Calculated properties

With DFT-HSE06, we obtain for a Na–N defect pair (Na_{Mg}–N_{O}) in MgO (charge +1, spin 1/2, about Cs symmetry, nucleus: Mg with 6 O at 2.04 to 2.26 Å, 3.01 Å from the atom with the most spin, mean of 2 alike) (remark: this charge is never the stable one; the isotropic part lacks core polarization) a smallest-magnitude principal value of the ²⁵Mg hyperfine tensor of -1.40 MHz, a magnesium-25 hyperfine interaction along the principal axis of second-strongest coupling of -1.46 MHz and a ²⁵Mg HFC principal component Aii (largest in magnitude) of -2.39 MHz. With binary-encounter-Bethe (BEB) theory on G0W0 levels//ωB97X-D3(BJ), we obtain for gaseous RhMe3 (name: trimethylrhodium) (remark: not checked against measurements) a total electron impact ionisation cross-section at 70 eV of 18.1 Å², a total electron impact ionisation cross-section at 100 eV of 17.5 Å², a total electron impact ionisation cross-section at 200 eV of 13.8 Å², a total electron impact ionisation cross-section at 500 eV of 8.11 Å² and a total electron impact ionisation cross-section at 1000 eV of 4.92 Å². With DFT-r2SCAN, we obtain for one impact of a neutral 25 eV Ar atom on Si(100)-(2×1), with one OH and one H on each dimer, and every OH on the same side of the row, after 3.4 exchanges per nm² of OH for Cl (impinging normally, impact parameters 1.39 Å (Cl, 1.9 Å above the top) and 1.74 Å (Si, 0.1 Å below the top), slab 0 K) (remark: not checked against measurements; a longer run might end differently; one trajectory, not a mean) a reaction energy for initial slab + free projectile → relaxed slab + outgoing species at rest of 2.40 eV. With DFT-HSE06, we obtain for Co at the Sn position in cassiterite (SnO2) (total magnetic moment 2 μB for q = +1 and 1 μB for q = 0) (remark: the spin is unsure; such values missed their lab check) a spectral width of the emission at T = 0 K (e⁻ capture, initial q = +1) of 0.43 eV. With PBEsol ΔSCF on r2SCAN+rVV10 geometries, we obtain for an F atom (in C5HCuF6O2; bonded to C; one of 6 alike) of the adsorbed product of the step O-H* + Cu(hfac)2 → O-Cu(hfac)* + Hhfac on (101) face of alpha-cristobalite SiO2 carrying 4.9 hydroxyls per square nanometre as single silanols (adsorbed at a surface density of 0.61 × 10¹⁴ per cm²) (remark: not checked against measurements; the product may have lower forms) an EB(F 1s) − EB(F 1s, F bonded to H in HF gas) of -0.21 eV. Calculations on an O vacancy with added 2 H near the interface of amorphous SiO2 on monolayer MoS2 (1.8 Å into the amorphous SiO2 from interface 1) with HSE06+D3(BJ) (remark: one site in one model; one charge is only metastable; the passivant doesn't stay bonded at the defect; this method missed its lab check) yield a trap energy above the valence band of 1L MoS2, +2/0 transition of -0.97 eV. Calculations on an O atom (of a hydroxyl; neighbours Ga at 1.93 Å (which has 4 O), Zn at 1.98 Å (4 O), In at 2.43 Å (6 O); H at 0.985 Å; 0.99 Å from the defect) at an O vacancy holding two H (charge +2; as one H on metal and a hydroxyl; the missing O was bonded to 2 Ga and 1 Zn; nearest metals Ga at 1.6 Å, Zn at 2.7 Å, Ga at 2.8 Å, Ga at 2.8 Å and Ga at 3.1 Å) in amorphous In-Ga-Zn oxide (In:Ga:Zn = 1:2:1) with LAK ΔSCF on r2SCAN geometries (remark: a learned potential made the glass; without the cell's charged background, about 0.2 eV higher per unit of positive charge) yield an O 1s core-level shift (CLS) from the mean O binding energy in the pristine film of 1.95 eV. With rev-vdW-DF2//r2SCAN+rVV10, we obtain for the etch step *Ga + *OH + HF(g) + HF(g) → *Ga-F + HF(g) + H2O(g) (HF turning OH into H2O, with a second HF as the proton's relay) on hydroxylated β-Ga2O3(010), with 5.8 terminal OH and 5.8 bridging OH per nm² (1.37 nm² cell) (remark: not checked against measurements; a better way to the gas may need less) a desorption energy E_des of both gas-phase products of 1.90 eV.